First-principles data

crystal; symmetry; case; theory; result
RbAu; No. 225; -; r2SCAN; formation energy -0.2 eV/atom
Ge3Si; I-42d; (102) surface; r2SCAN; surface energy 1.3 J/m2
SrBi3; No. 12; -; r2SCAN; "density 8.35 g/cm³; energy above competing phases 37 meV/atom; states at Fermi level 0.23 per eV per atom"
Cu2AuVSe4; P-42c; -; AMSET without the carriers' screening of phonons (r2SCAN's bands fitted to HSE06's, with spin-orbit coupling); mobility with 10¹⁹ holes per cm³ at 600 K by AMSET 41 cm²/(V s)